Calculated properties

Crystal	Space group	Method	Result
lithium phosphide (Li₃P₇)	P2₁2₁2₁	r²SCAN	bulk-to-shear modulus ratio 2.03; P-wave velocity V_P 4.68 km/s; transverse speed of sound 2.55 km/s; average speed of sound 2.85 km/s; Debye temp. 314 K; κ_min 0.75 W m⁻¹ K⁻¹
Fe-Rh-Al compound FeRhAl₂	P4/mmm	r²SCAN	(ρλ)_max (worst transport axis) 33.9 ×10⁻¹⁶ Ω m²
MnScWO6	P42nm	r²SCAN+U	asymptotic Curie temperature -9.5 K
Sr-Au-Zn compound Sr₂AuZn₇	P4̄m2	r²SCAN	DOS at the Fermi level (SOC included) 0.52 per eV per atom
Gd₃BiO₄Br₄	Amm2	r²SCAN+rVV10 shifted to the HSE06 gap	direct optical absorption onset E_onset at 1 μm⁻¹ 4.97 eV; calculated blueshift of the absorption onset from the bandgap 0.10 eV; direct optical absorption onset E_onset at 10 μm⁻¹ 5.39 eV; direct-transition absorption coefficient α(589 nm) 0.00 per μm; limiting efficiency of a 0.5-micrometre-thick solar cell based on the direct absorption spectrum 0.0 %
Mo-Ni-Pt compound MoNi₂Pt	Pnma	r²SCAN	principal component of the electric field gradient at the molybdenum site 2.31 ×10²¹ V/m²; molybdenum electric field gradient (EFG) asymmetry parameter 0.42; magnitude of the Mo quadrupole coupling constant 1.23 MHz; Mo NQR frequency ν_NQR (highest line) 0.358 MHz
thallium rhenium fluoride (Tl₂ReF₆)	P3̄m1	r²SCAN	E_hull 0.0 meV/atom; E_coh 4.13 eV/atom; crystal density 7.87 g cm⁻³; formation energy with SOC -2.192 eV/atom
Lu3TaO7	Pnma	r²SCAN	E_hull 31 meV/atom; E_coh 7.36 eV/atom; crystal density 9.72 g cm⁻³; formation energy with SOC -3.641 eV/atom
barium ruthenium oxide (BaRu₃O₁₂)	R3c	r²SCAN	crystal density 2.96 g cm⁻³
potassium bismuth selenide (K₈Bi₂Se)	Immm	r²SCAN+rVV10	Bader partial charge averaged over K sites 0.71 e; Bader partial charge averaged over Bi sites -2.05 e; Bader partial charge averaged over Se sites -1.60 e
Rb2AgCu2F7	I4/mmm	r²SCAN+U	Bader volume averaged over Rb sites 24.4 Å^3; Bader volume averaged over Ag sites 18.8 Å^3; Bader volume averaged over Cu sites 8.4 Å^3; Bader volume averaged over F sites 13.3 Å^3
ordered Hf₀.₈₇₅Zr₀.₁₂₅O₂	P1	r²SCAN	bulk-to-shear modulus ratio 1.88; P-wave velocity V_P 6.16 km/s; transverse speed of sound 3.44 km/s; average speed of sound 3.83 km/s; Debye temp. 510 K; κ_min 1.5 W m⁻¹ K⁻¹
NaAmIrH6	F-43m	r²SCAN	volume 11 Å³/atom
YGe2	Cmmm	r²SCAN	(ρλ)_max (worst transport axis) 34.8 ×10⁻¹⁶ Ω m²
CsCdBrCl₂	P4/mmm	r²SCAN+rVV10	nearest-neighbour Cd–Cl distance 2.62 Å; nearest-neighbour Cd–Br distance 2.73 Å; nearest-neighbour Cs–Br distance 3.70 Å
potassium lanthanum titanium sulfide (KLaTiS₄)	P2₁/m	r²SCAN+rVV10	E_hull 21 meV/atom; E_coh 5.10 eV/atom; crystal density 3.15 g cm⁻³
Cs2GaTiCl6	Immm	r²SCAN+U+rVV10 shifted to the HSE06 gap	long-wavelength index of refraction 1.89; ion-clamped dielectric constant 3.56; n(589 nm) 1.96; Abbe number 15; direct optical absorption onset E_onset at 1 μm⁻¹ 2.92 eV; calculated blueshift of the absorption onset from the bandgap 0.14 eV
cesium protactinium uranium oxide (Cs₄Pa₃UO₁₂)	Im3̄m	r²SCAN	volume 17 Å³/atom
C12H38B4N2O6	P-1	r²SCAN+rVV10	modulus of rigidity (G) 5.5 GPa; Young's modulus (Y) 14.3 GPa; Poisson's ratio 0.29; crystal density 1.19 g cm⁻³; incompressibility K 11.1 GPa; universal elastic anisotropy (A_U) 0.83
Sc₆AsS₅	C2/m	r²SCAN	(ρλ)_max (worst transport axis) 12.7 ×10⁻¹⁶ Ω m²
potassium sodium indium bromide (K₃NaIn₂Br₆)	C2/m	r²SCAN+rVV10	volume 34 Å³/atom
manganese fluoride (MnF₅)	Pnma	r²SCAN+U+rVV10 shifted to the HSE06 gap	refractive index at 589 nm for light polarized along a 2.39; refractive index at 589 nm for light polarized along b 2.48; real part of the refractive index for E ∥ c at 589 nm 1.88
Sr-Ni-In-Sn compound Sr₂NiIn₂Sn₄	I4/mmm	r²SCAN	nearest-neighbour Ni–Sn distance 2.62 Å; nearest-neighbour Ni–In distance 2.64 Å; nearest-neighbour Sr–Sn distance 3.45 Å
C10H13NO2S	P-1	r²SCAN+rVV10	number of 2p electrons per nitrogen atom in filled states 4.0; centre of gravity of the occupied N 2p states with respect to the top of the valence band -4.50 eV; number of 3p electrons per sulfur atom in filled states 1.5; centre of gravity of the occupied S 3p states with respect to the top of the valence band -7.02 eV
YAlSe3	Cmc21	HSE	calculated electronic band gap 2.7 eV
barium palladium gold phosphide (Ba₂PdAuP₂)	P6̄m2	r²SCAN+rVV10	absorption cross section per particle volume (C_abs/V) for a small sphere immersed in water, 400 to 700 nm 18 μm²/μm³; absorption cross section per particle volume (C_abs/V) for a small sphere immersed in water, 700 to 1350 nm 9.6 μm²/μm³
Mg-Zr-Co compound MgZrCo	Cmcm	r²SCAN	stiffness matrix element C44 63.8 GPa; stiffness matrix element C55 62.1 GPa; stiffness matrix element C66 5.0 GPa
samarium aluminum germanide (Sm₂Al₃Ge₄)	Cmce	r²SCAN	Bader partial charge averaged over Sm sites 1.47 e; Bader partial charge averaged over Al sites 1.43 e; Bader partial charge averaged over Ge sites -1.81 e
Ta-Fe-Ru compound Ta₆FeRu₅	Immm	r²SCAN	principal component of the electric field gradient at the iron site -1.37 ×10²¹ V/m²; iron electric field gradient (EFG) asymmetry parameter 0.56
La-Ni-Al compound La₅Ni₆Al₁₁	Cmmm	r²SCAN	absorptive part of the interband relative permittivity at 3 eV 15; absorptive part of the interband relative permittivity at 5 eV 7.8
barium indium rhenium oxide (Ba₂InReO₆)	Fm3̄m	r²SCAN	principal component of the electric field gradient at the barium site 0.00 ×10²¹ V/m²; principal component of the electric field gradient at the indium site 0.00 ×10²¹ V/m²; principal component of the electric field gradient at the rhenium site 0.00 ×10²¹ V/m²; principal component of the electric field gradient at the oxygen site 6.83 ×10²¹ V/m²; oxygen electric field gradient (EFG) asymmetry parameter 0.00; magnitude of the O quadrupole coupling constant 4.23 MHz
Mg₂TiGeN₄	Pmn2₁	r²SCAN	∂E_g/∂p 17.8 meV/GPa; calculated derivative of the band gap with respect to ln V -2.74 eV; calculated dE_g^dir/d ln V -2.81 eV; incompressibility K 153 GPa